{"formula": "orthorhombic CuSbSnS4", "sg": "Imma", "case": "Pb substitutional on Sn, 1 in every 4 substituted", "xc": "r2SCAN+SOC", "substitution energy [eV]": 0.62}
{"formula": "SrY3Zn4", "sg": "P4/mmm", "case": "Zr substituting for Sr, 1 in 4", "xc": "PET-OMat-S (machine-learned potential)", "substitution energy [eV]": -0.10}
{"formula": "monoclinic Cd6S5Se", "sg": "P2/m", "case": "Br substitutional on S (site 3 of 3), 1 in every 10 substituted", "xc": "r2SCAN+D3(BJ)", "substitution energy [eV]": -0.07}
{"formula": "rhombohedral La4Ni3Pb4", "sg": "R3", "case": "Sr substitutional on La (7-fold site), 1 in every 12 substituted", "xc": "r2SCAN+SOC", "remark": "doubtful: it includes the strain energy of another functional's geometry", "substitution energy [eV]": 0.31}
{"formula": "Sc8As4S3", "sg": "C2/m", "case": "W substituting for Sc (next to 2 As and 3 S), 1 in 16", "xc": "r2SCAN", "substitution energy [eV]": 4.90}
{"formula": "γ-MoC", "sg": "P-6m2", "case": "Li substituting for Mo, 1 in 18", "xc": "r2SCAN", "substitution energy [eV]": 3.74}
{"formula": "rhombohedral Zr2ZnN", "sg": "R-3m", "case": "Ti substitutional on Zr, 1 in every 14 substituted", "xc": "r2SCAN", "substitution energy [eV]": -0.07}
{"formula": "Hf2Sn2S7Se", "sg": "Pm", "case": "Bi substituting for Sn (next to 4 S and 2 Se), 1 in 4", "xc": "r2SCAN+rVV10", "remark": "doubtful", "substitution energy [eV]": 1.09}
{"formula": "rhombohedral Mg4Ta3TiN8", "sg": "R-3m", "case": "O substitutional on N (next to 3 Mg, 2 Ta and 1 Ti), 1 in every 16 substituted", "xc": "OFR2", "remark": "doubtful: it includes the strain energy of another functional's geometry", "substitution energy [eV]": -1.77}
{"formula": "B2 FeSi", "case": "Zn substitutional on Si, 1 in every 16 substituted", "xc": "SevenNet-l3i5 (machine-learned potential)", "substitution energy [eV]": 0.87}
{"formula": "hexagonal YFe6Si6", "sg": "P6/mmm", "case": "Ga substitutional on Si (site 2 of 3), 1 in every 18 substituted", "xc": "r2SCAN", "substitution energy [eV]": 0.07}
{"formula": "orthorhombic Mg5Sb", "sg": "Cmmm", "case": "Li substitutional on Mg (site 2 of 3), 1 in every 30 substituted", "xc": "MACE-MPA-0 (machine-learned potential)", "substitution energy [eV]": -0.37}
{"formula": "orthorhombic NiAg2Cu5", "sg": "Pmmm", "case": "Li substitutional on Cu (next to 2 Ag and 10 Cu), 1 in every 20 substituted", "xc": "HSE06", "substitution energy [eV]": -0.36}
{"formula": "benitoite-type BaSi4O9", "case": "Au substitutional on Si (6-fold site), 1 in every 8 substituted", "xc": "HSE06", "substitution energy [eV]": 10.62}
{"formula": "rhombohedral AlBNP", "sg": "R3m", "case": "Zn substitutional on Al, 1 in every 13 substituted", "xc": "r2SCAN+D3(BJ)", "substitution energy [eV]": 2.03}
{"formula": "triclinic InAl3P2As2", "sg": "P1", "case": "Sb substitutional on P (next to 3 Al and 1 In), 1 in every 12 substituted", "xc": "PBEsol", "substitution energy [eV]": 0.91}
{"formula": "V2HfTa2C5", "sg": "R3m", "case": "Si substituting for C (next to 3 Hf and 3 Ta), 1 in 20", "xc": "r2SCAN+SOC", "substitution energy [eV]": 4.49}
{"formula": "trigonal W3MoSe3Te5", "sg": "P3m1", "case": "Sb substitutional on W (next to 6 Se), 1 in every 9 substituted", "xc": "r2SCAN+rVV10", "substitution energy [eV]": 2.89}
{"formula": "tetragonal WFeCo2", "sg": "P4/mmm", "case": "Au substitutional on Fe, 1 in every 8 substituted", "xc": "PBEsol", "substitution energy [eV]": 1.42}
{"formula": "AgGaSeTe", "sg": "I212121", "case": "As substituting for Te, 1 in 8", "xc": "PET-MAD-S 1.6+D3(BJ) (machine-learned potential)", "substitution energy [eV]": 0.57}
{"formula": "monoclinic Na2CoSnO4", "sg": "P2/m", "case": "Cl substitutional on O (3-fold site), 1 in every 16 substituted", "xc": "r2SCAN+rVV10", "remark": "doubtful: it includes the strain energy of another functional's geometry", "substitution energy [eV]": 2.80}
{"formula": "trigonal CdZn3Se2Te2", "sg": "P3m1", "case": "Al substitutional on Cd, 1 in every 4 substituted", "xc": "SevenNet-0 (machine-learned potential)", "substitution energy [eV]": -0.50}
{"formula": "orthorhombic BaCaZnBi2", "sg": "Cmc21", "case": "Ge substitutional on Bi (8-fold site), 1 in every 12 substituted", "xc": "r2SCAN", "substitution energy [eV]": 0.91}
{"formula": "orthorhombic BaSn2F5I", "sg": "Pmma", "case": "O substitutional on F (site 3 of 3), 1 in every 20 substituted", "xc": "r2SCAN", "substitution energy [eV]": 3.17}